Within a thermal average over PBEsol's bands (fitted to HSE06's, with spin-orbit coupling), defect chalcopyrite CdAl2Te4 is found to have a hole conductivity effective mass (HSE06 bands) of 0.686 m₀.
Within r2SCANh, BaTe3 (P-421m) is found to have a volume per atom of 36.2 Å^3/atom.
YAB (yttrium aluminum borate) (R32, rhombohedral) was studied in r2SCAN+rVV10, where its bulk elastic modulus equals 209 GPa.
triclinic LuMoO4 (P-1, triclinic) was studied in r2SCAN+rVV10, where its ΔE_f equals -2.88 eV atom⁻¹.
Within r2SCAN meta-GGA, hexagonal InGaSe3 (P61, hexagonal) is found to have a ρ_calc of 5.12 g/cm³, a decomposition energy (negative if stable) of -12 meV atom⁻¹ and an atomisation energy per atom of 3.27 eV atom⁻¹.
tetragonal spinel trimanganese tetraoxide (wavelength: 671) was studied in HSE06 with independent particles, at 671 nm, where its n at 671 nm (HSE06, for ħω < direct E_g) equals 2.16 and its 671 nm birefringence with the HSE06 hybrid functional (if the photon energy is less than the direct gap) equals 0.306.
Within r2SCAN meta-GGA, orthorhombic BaZnOTe (Cmcm, orthorhombic) is found to have a ρ_calc of 6.08 g/cm³, a decomposition energy (negative if stable) of 92 meV atom⁻¹ and an atomisation energy per atom of 3.94 eV atom⁻¹.
Within r2SCAN+rVV10, orthorhombic Bi2SiO5 (bismuth metasilicate) (Cmc21, orthorhombic) is found to have a shear modulus of elasticity of 53 GPa and an elastic modulus (E) of 133 GPa.